r²SCAN+rVV10 run on MgHF3 (P2_1/m) finished: magnitude of the H quadrupole coupling constant = 0.124 MHz, highest pure quadrupole resonance frequency of hydrogen = 0.094 MHz
DFT (r2SCAN) run on KTaB2O6 (Pmn2_1) finished: magnitude of the Ta quadrupole coupling constant = 1206 MHz, highest pure quadrupole resonance frequency of tantalum = 256 MHz, electric field gradient Vzz at B = 2.63 ×10²¹ V/m², EFG asymmetry (B) = 0.25, magnitude of the B quadrupole coupling constant = 2.58 MHz, highest pure quadrupole resonance frequency of boron = 1.30 MHz
DFT (r2SCAN) run on Y4N2S (C2/m) finished: magnitude of the S quadrupole coupling constant = 3.26 MHz, highest pure quadrupole resonance frequency of sulfur = 1.75 MHz
r²SCAN+rVV10 run on C7H15ClN2O (P2_1) finished: magnitude of the Cl quadrupole coupling constant = 4.32 MHz, highest pure quadrupole resonance frequency of chlorine = 2.23 MHz
r²SCAN+U run on NiRhRuO6 (P-31c) finished: magnitude of the O quadrupole coupling constant = 2.61 MHz, highest pure quadrupole resonance frequency of oxygen = 0.719 MHz
DFT (r2SCAN) run on SrIrGa (P-6m2) finished: magnitude of the Ga quadrupole coupling constant = 52.1 MHz, highest pure quadrupole resonance frequency of gallium = 26.0 MHz
r²SCAN+rVV10 run on RbCuTiTe2Se (P2_1/m) finished: magnitude of the Cu quadrupole coupling constant = 1.93 MHz, highest pure quadrupole resonance frequency of copper = 1.09 MHz, electric field gradient Vzz at Ti = -2.23 ×10²¹ V/m², EFG asymmetry (Ti) = 0.01, magnitude of the Ti quadrupole coupling constant = 13.3 MHz, highest pure quadrupole resonance frequency of titanium = 2.85 MHz
DFT (r2SCAN) run on creedite (Ca3Al2(SO4)(OH)2F8·2H2O) finished: magnitude of the S quadrupole coupling constant = 1.62 MHz, highest pure quadrupole resonance frequency of sulfur = 0.871 MHz
DFT (r2SCAN) run on La2Rh4PdSb3 (P-4m2) finished: magnitude of the Pd quadrupole coupling constant = 17.7 MHz, highest pure quadrupole resonance frequency of palladium = 5.32 MHz
DFT (r2SCAN) run on RaZnOS (Cmcm) finished: magnitude of the S quadrupole coupling constant = 12.9 MHz, highest pure quadrupole resonance frequency of sulfur = 7.31 MHz
DFT (r2SCAN) run on MgAg7Ga2Sn2 (Cmmm) finished: magnitude of the Ga quadrupole coupling constant = 1.76 MHz, highest pure quadrupole resonance frequency of gallium = 0.883 MHz, electric field gradient Vzz at Sn = -3.65 ×10²¹ V/m², EFG asymmetry (Sn) = 0.28
r²SCAN+U run on KCoO2 (P4/nmm) finished: magnitude of the Co quadrupole coupling constant = 129 MHz, highest pure quadrupole resonance frequency of cobalt = 27.7 MHz